| Crystal | Case | Functional | Remark | Result |
|---|---|---|---|---|
| non-crystalline RuO2 skin on Ru(0001) carrying 3.8 OH groups per nm² (native oxide of ruthenium, modelled) | reaction MoOF4 → MoOF3* + F*, 1.57 nm² cell | r2SCAN+rVV10 | a structure isn't fully relaxed; one patch of a glass that a learned potential made | Mo-F distance at the transition state (a bond that the reaction breaks) 2.84 Å; lower bound on the transition state's imaginary frequency 60 cm-1 |
| Mo(110) with 0.9 F per nm² on its terrace | etch step *MoF + *F → MoF2(g) (the Mo is an adatom, and takes F from the terrace), 1.12 nm² cell | r2SCAN+rVV10 | - | Mo-F distance at the transition state (a bond that the reaction forms) 2.34 Å; Mo-F distance at the transition state (a bond that the reaction breaks, shorter of two) 2.19 Å; Mo-F distance at the transition state (a bond that the reaction breaks, longer of two) 4.20 Å; lower bound on the transition state's imaginary frequency 83 cm-1 |